DFT results

fcc Rh Σ3(111)[1-10] symmetrical tilt grain boundary with Mg solute, one solute atom per 0.75 nm² by DFT (PBEsol) (remark: the same calculation in r2SCAN missed its lab check) -> min E_seg vs. substitutional solute in bulk Rh (E_seg < 0: segregation favored) -0.09 eV